{"compound": "ordered Ge1.5Si1.5N4", "space_group": "P31c", "system": "antimony atom occupying a silicon lattice site, 1 in every 6 substituted", "method": "LDA", "net spin magnetization integrated over the cell [Bohr magnetons]": 0.945, "largest local spin magnetic moment μ_spin [Bohr magnetons]": 0.165}
{"compound": "KLaO6Ti2", "space_group": "P4/mmm", "system": "neutral vacant lanthanum site, simulation box of 40 atoms", "method": "PBE", "remark": "doubtful: the moment doesn't fit the electron count, so bands are partly filled on this k-mesh", "net spin magnetization integrated over the cell [Bohr magnetons]": 1.371, "largest local spin magnetic moment μ_spin [Bohr magnetons]": 0.099}
{"compound": "Mg2Ti3O8", "space_group": "P63mc", "system": "neutral Mg vacancy (6-fold site), 26-atom cell", "method": "PBE", "net spin magnetization integrated over the cell [Bohr magnetons]": 2.001, "largest local spin magnetic moment μ_spin [Bohr magnetons]": 0.176}
{"compound": "GeN4Si2", "space_group": "P2_1/m", "system": "carbon atom occupying a nitrogen lattice site (site 3 of 4), 1 in every 16 substituted", "method": "PBEsol", "net spin magnetization integrated over the cell [Bohr magnetons]": 1, "largest local spin magnetic moment μ_spin [Bohr magnetons]": 0.378}
{"compound": "ordered Mo0.5W0.5S1.5Se0.5", "space_group": "P3m1", "system": "neutral selenium-on-molybdenum antisite defect (next to 6 S), simulation box of 36 atoms", "method": "PBE+D3(BJ)", "net spin magnetization integrated over the cell [Bohr magnetons]": 0.080, "largest local spin magnetic moment μ_spin [Bohr magnetons]": 0.028}
{"compound": "fluorite ceria", "system": "neodymium atom occupying a cerium lattice site, 1 in every 8 substituted", "method": "PBE", "net spin magnetization integrated over the cell [Bohr magnetons]": 2, "largest local spin magnetic moment μ_spin [Bohr magnetons]": 2.249}
{"compound": "ordered W0.5Mo0.5STe", "space_group": "P-6m2", "system": "phosphorus atom occupying a sulfur lattice site, 1 in every 8 substituted", "method": "HSE03", "remark": "doubtful", "net spin magnetization integrated over the cell [Bohr magnetons]": 0.500, "largest local spin magnetic moment μ_spin [Bohr magnetons]": 0.051}
{"compound": "GeO6Si2", "space_group": "C2", "system": "gallium atom occupying a germanium lattice site, 1 in every 4 substituted", "method": "PBEsol+D3(BJ)", "net spin magnetization integrated over the cell [Bohr magnetons]": 1, "largest local spin magnetic moment μ_spin [Bohr magnetons]": 0.092}
{"compound": "α-silicon nitride", "space_group": "P31c", "system": "sulfur atom occupying a nitrogen lattice site (site 4 of 4), 1 in every 16 substituted", "method": "mBJ", "net spin magnetization integrated over the cell [Bohr magnetons]": 1, "largest local spin magnetic moment μ_spin [Bohr magnetons]": 0.073}
{"compound": "LiNbO3-type lithium tantalate", "system": "ruthenium atom occupying a tantalum lattice site, 1 in every 8 substituted", "method": "PBEsol", "net spin magnetization integrated over the cell [Bohr magnetons]": 3}
{"compound": "ordered InTe0.25Se0.25S0.5", "space_group": "P3m1", "system": "bismuth atom occupying a tellurium lattice site, biaxially strained by -1.5% in the ordered crystal's own (0001) plane, 1 out of 4", "method": "LDA", "remark": "doubtful: the moment doesn't fit the electron count, so bands are partly filled on this k-mesh", "net spin magnetization integrated over the cell [Bohr magnetons]": 0.556, "largest local spin magnetic moment μ_spin [Bohr magnetons]": 0.187}
{"compound": "ordered TiPtGe0.5Si0.5", "space_group": "P-4m2", "system": "neutral vacant titanium site (site 1 of 2), 48-atom supercell at -0.75% (001) epitaxial strain", "method": "PBE", "remark": "doubtful", "net spin magnetization integrated over the cell [Bohr magnetons]": 1.945}
{"compound": "CdCl8Li4Na2", "space_group": "I4/mmm", "system": "neutral fluorine interstitial, simulation box of 30 atoms", "method": "PBE", "remark": "doubtful", "net spin magnetization integrated over the cell [Bohr magnetons]": 0.333, "largest local spin magnetic moment μ_spin [Bohr magnetons]": 0.124}
{"compound": "ordered W0.5Mo0.5S1.5Te0.5", "space_group": "P3m1", "system": "neutral vacant sulfur site (site 1 of 3), simulation box of 24 atoms", "method": "r2SCAN", "remark": "doubtful", "net spin magnetization integrated over the cell [Bohr magnetons]": 0.125, "largest local spin magnetic moment μ_spin [Bohr magnetons]": 0.047}
{"compound": "LiBiF6", "space_group": "R-3", "system": "Mo substituting for Bi, 1 in 4", "method": "PBEsol", "remark": "doubtful: the moment doesn't fit the electron count, so bands are partly filled on this k-mesh", "net spin magnetization integrated over the cell [Bohr magnetons]": 0.877, "largest local spin magnetic moment μ_spin [Bohr magnetons]": 0.200}
{"compound": "ordered Ge0.5Si0.5O2", "space_group": "C2", "system": "antimony atom occupying a germanium lattice site, 1 in every 6 substituted", "method": "r2SCAN", "net spin magnetization integrated over the cell [Bohr magnetons]": 1, "largest local spin magnetic moment μ_spin [Bohr magnetons]": 0.209}
{"compound": "Li2MnN2", "space_group": "P-3m1", "system": "carbon atom occupying a nitrogen lattice site, 12.5% C substitution", "method": "r2SCAN", "net spin magnetization integrated over the cell [Bohr magnetons]": 11, "largest local spin magnetic moment μ_spin [Bohr magnetons]": 2.679}
{"compound": "K2O6SbTa", "space_group": "P4/mmm", "system": "nitrogen atom occupying an oxygen lattice site (next to 2 Ta), 3.33% N substitution", "method": "optB88-vdW", "net spin magnetization integrated over the cell [Bohr magnetons]": 1.075, "largest local spin magnetic moment μ_spin [Bohr magnetons]": 0.749}
{"compound": "Ge2N4Si", "space_group": "I-42d", "system": "aluminum atom occupying a germanium lattice site, 1 in every 8 substituted", "method": "PBE", "net spin magnetization integrated over the cell [Bohr magnetons]": 0.999, "largest local spin magnetic moment μ_spin [Bohr magnetons]": 0.063}
{"compound": "ordered In0.5Ga0.5AlO3", "space_group": "R3", "system": "neutral vacant gallium site, simulation box of 40 atoms", "method": "PBEsol", "net spin magnetization integrated over the cell [Bohr magnetons]": 3, "largest local spin magnetic moment μ_spin [Bohr magnetons]": 0.364}
{"compound": "Mg2S3Zn", "space_group": "Immm", "system": "gold atom occupying a zinc lattice site, 1 in every 5 substituted", "method": "PBEsol", "remark": "doubtful", "net spin magnetization integrated over the cell [Bohr magnetons]": 0.094, "largest local spin magnetic moment μ_spin [Bohr magnetons]": 0.028}
{"compound": "HfPtS2Se2", "space_group": "Pm", "system": "Br substituting for Se (next to 2 Hf and 1 Pt), 1 in 8", "method": "PBE+D3(BJ)", "remark": "doubtful", "net spin magnetization integrated over the cell [Bohr magnetons]": 0.333, "largest local spin magnetic moment μ_spin [Bohr magnetons]": 0.117}
{"compound": "ordered BaHf0.5Zr0.5O3", "space_group": "Fm-3m", "system": "vanadium atom occupying a zirconium lattice site, 25% V substitution", "method": "PBE", "net spin magnetization integrated over the cell [Bohr magnetons]": 0.998}
{"compound": "4H-Ge", "space_group": "P63/mmc", "system": "neutral Ge vacancy (site 1 of 2), 32-atom cell", "method": "PBEsol", "remark": "doubtful", "net spin magnetization integrated over the cell [Bohr magnetons]": 0.325, "largest local spin magnetic moment μ_spin [Bohr magnetons]": 0.016}
{"compound": "β-bismuth tetratitanate", "system": "phosphorus atom occupying an oxygen lattice site (site 2 of 6), 9.09% P substitution", "method": "LDA+U", "remark": "doubtful", "net spin magnetization integrated over the cell [Bohr magnetons]": 0.313, "largest local spin magnetic moment μ_spin [Bohr magnetons]": 0.167}
{"compound": "ordered Ge0.5Si2.5N4", "space_group": "I-4", "system": "neutral vacant silicon site (site 1 of 2), simulation box of 28 atoms", "method": "r2SCAN+D3(BJ)-ATM", "net spin magnetization integrated over the cell [Bohr magnetons]": 4, "largest local spin magnetic moment μ_spin [Bohr magnetons]": 0.510}
{"compound": "ordered Hf0.5Zr0.5O2", "space_group": "Pc", "system": "nitrogen atom occupying an oxygen lattice site (site 2 of 4), 12.5% N substitution", "method": "mBJ", "net spin magnetization integrated over the cell [Bohr magnetons]": 1, "largest local spin magnetic moment μ_spin [Bohr magnetons]": 0.555}
{"compound": "ordered Sc0.5In0.25Al0.25N", "space_group": "Pmm2", "system": "neutral vacant indium site, simulation box of 32 atoms", "method": "r2SCAN+rVV10", "remark": "doubtful: the moment doesn't fit the electron count, so bands are partly filled on this k-mesh", "net spin magnetization integrated over the cell [Bohr magnetons]": 2.778, "largest local spin magnetic moment μ_spin [Bohr magnetons]": 0.307}
{"compound": "ordered Na0.5Li0.5CrO2", "space_group": "P-1", "system": "lead atom occupying a chromium lattice site, 1 in every 8 substituted", "method": "r2SCAN", "net spin magnetization integrated over the cell [Bohr magnetons]": 2, "largest local spin magnetic moment μ_spin [Bohr magnetons]": 2.450}
{"compound": "ordered Ga0.875Al0.125P0.75Sb0.25", "space_group": "Pm", "system": "neutral gallium-on-antimony antisite defect (next to 2 Al and 2 Ga), simulation box of 32 atoms", "method": "PBE", "remark": "doubtful: the moment doesn't fit the electron count, so bands are partly filled on this k-mesh", "net spin magnetization integrated over the cell [Bohr magnetons]": 0.649, "largest local spin magnetic moment μ_spin [Bohr magnetons]": 0.069}
{"compound": "Fe2SeTe", "space_group": "P-6m2", "system": "As substituting for Se, 1 in 8", "method": "PBE", "remark": "doubtful", "net spin magnetization integrated over the cell [Bohr magnetons]": 35.1}
{"compound": "BiCl6Li", "space_group": "R-3", "system": "zinc atom occupying a lithium lattice site, 1 in every 4 substituted", "method": "MS2", "net spin magnetization integrated over the cell [Bohr magnetons]": 0.986, "largest local spin magnetic moment μ_spin [Bohr magnetons]": 0.044}